Simulation summary

BaNiAtO6 [C2], at 300 K by r2SCAN+U -> κ_L 4.3 W/m·K, κ_lat without phonon-isotope scattering 4.3 W/m·K, κ_L at 100 nm grain size 3.1 W/m·K, lattice thermal diffusivity (D_lat) 2.1 mm²/s, constant-volume volumetric heat capacity ρc_v 2.10 MJ/(m³ K), heat-capacity-weighted anharmonic phonon linewidth as a percentage of frequency 1.7
barium gadolinium indium selenide (Ba2GdInSe5) [Cmc21, no. 36], T = 300 K by r2SCAN+rVV10 -> κ_L 1.7 W/m·K, κ_lat without phonon-isotope scattering 1.8 W/m·K, κ_L at 100 nm grain size 1.3 W/m·K, lattice thermal diffusivity (D_lat) 1.3 mm²/s, constant-volume volumetric heat capacity ρc_v 1.34 MJ/(m³ K), heat-capacity-weighted anharmonic phonon linewidth as a percentage of frequency 1.4
Mg-Zn-Bi compound Mg2ZnBi2 [Ibam, no. 72], T = 300 K by r2SCAN+rVV10 (remark: metallic, and in good metals electrons carry most of the heat; the lattice part leaves out scattering by electrons, so may be too high) -> a-axis lattice thermal conductivity 1.2 W/m·K, phonon thermal conductivity along b 0.78 W/m·K, lattice part of the thermal conductivity along c 1.3 W/m·K
manganese hafnium tin oxide (MnHfSnO6) [P42nm, no. 102], T = 600 K by r2SCAN+U -> a-axis lattice thermal conductivity 7.0 W/m·K, phonon thermal conductivity along b 7.0 W/m·K, lattice part of the thermal conductivity along c 6.3 W/m·K
β′-LiNiPO4, T = 300 K by r2SCAN+U -> a-axis lattice thermal conductivity 9.2 W/m·K, phonon thermal conductivity along b 9.3 W/m·K, lattice part of the thermal conductivity along c 9.7 W/m·K
SmMoO4Cl [C2/m], at 300 K by r2SCAN -> a-axis lattice thermal conductivity 1.9 W/m·K, phonon thermal conductivity along b 1.8 W/m·K, lattice part of the thermal conductivity along c 2.0 W/m·K
ScAlO3 [R-3], at 600 K by r2SCAN -> κ_L 7.4 W/m·K, κ_lat without phonon-isotope scattering 7.4 W/m·K, κ_L at 100 nm grain size 5.8 W/m·K, lattice thermal diffusivity (D_lat) 2.0 mm²/s, constant-volume volumetric heat capacity ρc_v 3.75 MJ/(m³ K), heat-capacity-weighted anharmonic phonon linewidth as a percentage of frequency 3.1
GaRhO3 [R-3], at 300 K by r2SCAN -> κ_L 19 W/m·K, κ_lat without phonon-isotope scattering 19 W/m·K, κ_L at 100 nm grain size 9.9 W/m·K, lattice thermal diffusivity (D_lat) 6.4 mm²/s, constant-volume volumetric heat capacity ρc_v 2.99 MJ/(m³ K), heat-capacity-weighted anharmonic phonon linewidth as a percentage of frequency 1.3
P-Cu2MoS4, T = 600 K by r2SCAN+rVV10 -> a-axis lattice thermal conductivity 4.7 W/m·K, phonon thermal conductivity along b 4.7 W/m·K, lattice part of the thermal conductivity along c 0.83 W/m·K
MgMnSi2O6 [C2/c, no. 15], T = 600 K by r2SCAN+U -> a-axis lattice thermal conductivity 2.3 W/m·K, phonon thermal conductivity along b 1.8 W/m·K, lattice part of the thermal conductivity along c 4.0 W/m·K
SrFe2(SeO3)4 [P2/m, no. 10], T = 600 K by r2SCAN+U -> κ_L 1.8 W/m·K, κ_lat without phonon-isotope scattering 1.8 W/m·K, κ_L at 100 nm grain size 1.6 W/m·K, lattice thermal diffusivity (D_lat) 0.69 mm²/s, constant-volume volumetric heat capacity ρc_v 2.63 MJ/(m³ K), heat-capacity-weighted anharmonic phonon linewidth as a percentage of frequency 5.7
BaSrS2 [P4/nmm], at 600 K by r2SCAN+rVV10 -> a-axis lattice thermal conductivity 2.8 W/m·K, phonon thermal conductivity along b 2.8 W/m·K, lattice part of the thermal conductivity along c 2.0 W/m·K